DFT results

Q: What does r2SCAN give for hexagonal Hf$_5$CuSb$_3$ (#193) (remark: metallic, and in good metals electrons carry most of the heat)?
A: The bulk modulus divided by modulus of rigidity is 1.81, the P-wave velocity V$_P$ is 4.35 km/s, the shear wave velocity is 2.45 km/s, the average sound speed v$_{avg}$ is 2.73 km/s, the θ$_{Debye}$ is 299 K and the lower limit of lattice thermal conductivity is 0.70 W/(m K).

Q: What does r2SCAN+U give for orthorhombic K$_2$CrCl$_5$·H$_2$O (#62)?
A: The bulk modulus divided by modulus of rigidity is 2.02, the P-wave velocity V$_P$ is 3.46 km/s, the shear wave velocity is 1.89 km/s, the average sound speed v$_{avg}$ is 2.11 km/s, the θ$_{Debye}$ is 227 K and the lower limit of lattice thermal conductivity is 0.53 W/(m K).

Q: What does r2SCAN give for hexagonal ZrMn$_6$Ge$_6$ (#191) (remark: metallic, and in good metals electrons carry most of the heat)?
A: The bulk modulus divided by modulus of rigidity is 1.41, the P-wave velocity V$_P$ is 6.03 km/s, the shear wave velocity is 3.64 km/s, the average sound speed v$_{avg}$ is 4.02 km/s, the θ$_{Debye}$ is 495 K and the lower limit of lattice thermal conductivity is 1.3 W/(m K).

Q: What does r2SCAN give for ScFeZn11 (C2/m) (remark: metallic, and in good metals electrons carry most of the heat)?
A: The bulk modulus divided by modulus of rigidity is 2.04, the P-wave velocity V$_P$ is 4.77 km/s, the shear wave velocity is 2.60 km/s, the average sound speed v$_{avg}$ is 2.90 km/s, the θ$_{Debye}$ is 353 K and the lower limit of lattice thermal conductivity is 0.93 W/(m K).

Task: estimate the r2SCAN+rVV10 result for cubic PdCr$_2$Te$_4$ (#227) (remark: metallic, and in good metals electrons carry most of the heat).
Answer: bulk modulus divided by modulus of rigidity 5.25, P-wave velocity V$_P$ 3.56 km/s, shear wave velocity 1.39 km/s, average sound speed v$_{avg}$ 1.57 km/s, θ$_{Debye}$ 159 K and lower limit of lattice thermal conductivity 0.41 W/(m K)

Q: What does r2SCAN give for tetragonal Ti$_3$NbCo$_2$ (#123) (remark: metallic, and in good metals electrons carry most of the heat)?
A: The bulk modulus divided by modulus of rigidity is 2.31, the P-wave velocity V$_P$ is 6.02 km/s, the shear wave velocity is 3.16 km/s, the average sound speed v$_{avg}$ is 3.53 km/s, the θ$_{Debye}$ is 428 K and the lower limit of lattice thermal conductivity is 1.1 W/(m K).

Q: What does r2SCAN give for ZnMnTiS4 (Imma) (remark: metallic, and in good metals electrons carry most of the heat)?
A: The bulk modulus divided by modulus of rigidity is 2.48, the P-wave velocity V$_P$ is 5.73 km/s, the shear wave velocity is 2.94 km/s, the average sound speed v$_{avg}$ is 3.29 km/s, the θ$_{Debye}$ is 368 K and the lower limit of lattice thermal conductivity is 0.91 W/(m K).

Task: estimate the r2SCAN result for Sr5V2N6 (C2/c).
Answer: bulk modulus divided by modulus of rigidity 2.18, P-wave velocity V$_P$ 5.46 km/s, shear wave velocity 2.91 km/s, average sound speed v$_{avg}$ 3.25 km/s, θ$_{Debye}$ 374 K and lower limit of lattice thermal conductivity 0.94 W/(m K)